Simulation summary

Formula	Symmetry	Case	Functional	Energy of the cheapest swap of two unlike atoms [eV]
h-zirconium ruthenium phosphide	P-62m	-	r2SCAN meta-GGA	3.13
CuMgInTe3	I-42d	elements: metals	r2SCAN meta-GGA	0.22
Er2Al	Pnma	-	r2SCAN meta-GGA	1.76
Cs3BAs2	C2/c	-	r2SCAN meta-GGA	2.75
KGdS2	R-3m	-	r2SCAN meta-GGA	2.34
Mn3FeSi4	R3	-	r2SCAN meta-GGA	0.06
stannite CuZn2InSe4	-	-	r2SCAN+rVV10	0.21
Mn3Ga	I4/mmm	-	r2SCAN meta-GGA	0.79